First-principles data

Task: estimate the r²SCAN result for FeNiP4 (P2/m).
Answer: log-log slope of magnetic moment versus volume 2.09 and bulk modulus (K) 156 GPa

Task: estimate the r²SCAN+rVV10 result for Ta6BaCs2O3Br15 (P-31c).
Answer: electronic DOS at the Fermi energy 0.40 per eV per atom

Q: What does r²SCAN give for CuH4P2O6 (P21/c)?
A: The average Bader volume of Cu is 10.4 Å^3, the average Bader volume of H is 5.6 Å^3, the average Bader volume of P is 3.6 Å^3 and the average Bader volume of O is 16.0 Å^3.

Q: What does r²SCAN+rVV10 give for C12H8CdN4O2 (P21/c)?
A: The elastic constant C11 is 70.3 GPa, the elastic constant C12 is 16.2 GPa, the elastic constant C13 is 24.0 GPa, the elastic constant C22 is 31.6 GPa, the elastic constant C23 is 21.7 GPa and the elastic constant C33 is 26.2 GPa.